Computed values

CuPt-ordered Ga0.5Al0.5As, substitutional In impurity at the Al site (In_{Al}), site fraction 1/7; PET-OMAD-S (machine-learned potential); substitution energy 0.55 eV
zinc-blende magnesium selenide (F-43m), substitutional Fe impurity at the Mg site (Fe_{Mg}), site fraction 1/27; PBE (remark: doubtful: it includes the strain energy of another functional's geometry); substitution energy 2.90 eV
intermetallic Rh2Bi (Fm-3m), substitutional Ge impurity at the Bi site (Ge_{Bi}), site fraction 1/8; PBEsol; substitution energy -1.30 eV
barium tantalum tin oxide Ba2TaSnO6 (P4/mmm), substitutional Bi impurity at the Ta site (Bi_{Ta}), site fraction 1/4; AM05 (remark: doubtful: it includes the strain energy of another functional's geometry); substitution energy 4.20 eV
SnSi2CGe2 (P3m1), substitutional Bi impurity at the Ge site (Bi_{Ge}) (3-fold site), at a (0001) biaxial strain of -2% (ordered structure's axes), site fraction 1/8; r2SCAN; substitution energy 2.24 eV
ordered AlTe0.5Se0.5, substitutional Cl impurity at the Se site (Cl_{Se}) in a sheet, site fraction 1/9; MACE-MPA-0+D3(BJ) (machine-learned potential); substitution energy -0.09 eV
ordered Mo0.5W0.5Se2 (P-6m2), substitutional S impurity at the Se site (S_{Se}) (next to 3 Mo), site fraction 1/16; MACE-MPA-0+D3(BJ) (machine-learned potential); substitution energy -0.38 eV
α-copper indium diselenide, substitutional Zn impurity at the In site (Zn_{In}), site fraction 1/8; r2SCAN; substitution energy 0.10 eV
B3P2As (Imm2), substitutional Te impurity at the As site (Te_{As}), site fraction 1/5; PET-OMat-S (machine-learned potential); substitution energy 1.93 eV
ordered AlSb0.25As0.75 (P-43m), substitutional Sn impurity at the Sb site (Sn_{Sb}), site fraction 1/4; PET-OMat-S (machine-learned potential); substitution energy 1.31 eV
BAl3P2As2 (P3m1), boron-site zinc, 1 out of 4; PET-OMAD-S (machine-learned potential); substitution energy -0.81 eV
ordered SnS0.75Se1.25 (P1), substitutional In impurity at the Sn site (In_{Sn}) (site 3 of 4), site fraction 1/8; r²SCAN+D3(BJ); substitution energy 0.40 eV
ordered Ge0.5Si0.5O2 (Cmmm), substitutional Al impurity at the Si site (Al_{Si}), site fraction 1/8; PBE; substitution energy 0.61 eV
titanium molybdenum telluride TiMoTe4 (P-6m2), substitutional As impurity at the Te site (As_{Te}) (next to 3 Ti), site fraction 1/16; rev-vdW-DF2; substitution energy 0.80 eV
vacancy-ordered double perovskite Rb2TiCl6 (Fm-3m), Ga substituting for Ti, 1 in 4; WC (remark: doubtful: it includes the strain energy of another functional's geometry); substitution energy 4.48 eV
lautite (CuAsS) (Pnma), substitutional Ge impurity at the As site (Ge_{As}), site fraction 1/8; rev-vdW-DF2 (remark: doubtful: it includes the strain energy of another functional's geometry); substitution energy -0.35 eV
platinum palladium silicide PtPdSi2 (Pmc21), substitutional Ga impurity at the Pt site (Ga_{Pt}), site fraction 1/8; PBEsol; substitution energy 2.66 eV
lanthanum iridium silicide LaIrSi3 (I4mm), substitutional Ba impurity at the La site (Ba_{La}), site fraction 1/5; MACE-MPA-0 (machine-learned potential); substitution energy 1.77 eV
Hf3CN2 (P2/m), substitutional B impurity at the N site (B_{N}) (site 2 of 3), site fraction 1/8; PBEsol; substitution energy 2.63 eV
Sb2STe2 (R3m), substitutional Bi impurity at the Te site (Bi_{Te}) (6-fold site), site fraction 1/14; PET-OMat-S+D3(BJ) (machine-learned potential); substitution energy 1.01 eV
lithium bismuth chloride LiBiCl6 (R-3), substitutional Na impurity at the Li site (Na_{Li}), site fraction 1/4; PBE; substitution energy -0.11 eV
ordered SnS1.5Se0.5 (Imm2), substitutional As impurity at the S site (As_{S}) (site 2 of 3), site fraction 1/12; PBEsol; substitution energy 1.73 eV
β-germanium(IV) nitride (P63/m), substitutional B impurity at the Ge site (B_{Ge}), site fraction 1/12; PET-OMat-S (machine-learned potential); substitution energy 0.32 eV
zircon-type hafnium orthosilicate, substitutional Zr impurity at the Hf site (Zr_{Hf}), site fraction 1/6; SevenNet-l3i5+D3(BJ) (machine-learned potential); substitution energy 0.65 eV
scandium indium aluminum oxide ScInAl2O6 (P-3m1), substitutional Cl impurity at the O site (Cl_{O}) (site 2 of 3), site fraction 1/24; BLYP; substitution energy 5.18 eV
NbMoS2Se2 (P-6m2), As substituting for Se, 1 in 8; PBE+D3(BJ); substitution energy 1.49 eV
Ga2Al4PAs5 (Cm), substitutional Si impurity at the As site (Si_{As}) (site 1 of 5), site fraction 1/15; PBEsol; substitution energy 1.84 eV
Sn3Ge2SiN8 (Imm2), Al substituting for Ge, 1 in 4; r2SCAN; substitution energy -1.74 eV
GeSi2 (Cm), substitutional C impurity at the Ge site (C_{Ge}) (site 4 of 4), site fraction 1/12; PBE; substitution energy 1.42 eV
magnesium zinc oxide Mg2ZnO3 (P3m1), substitutional In impurity at the Zn site (In_{Zn}) (site 1 of 2), site fraction 1/6; MACE-MPA-0 (machine-learned potential); substitution energy 0.89 eV
intermetallic RuCuAl12 (Amm2), substitutional Cd impurity at the Al site (Cd_{Al}) (next to 9 Al and 2 Ru), site fraction 1/48; r2SCAN; substitution energy 0.64 eV
ordered Ta0.75Nb0.25S2, substitutional Se impurity at the S site (Se_{S}) (next to 1 Nb and 2 Ta) in a sheet, site fraction 1/24; r2SCAN; substitution energy 0.41 eV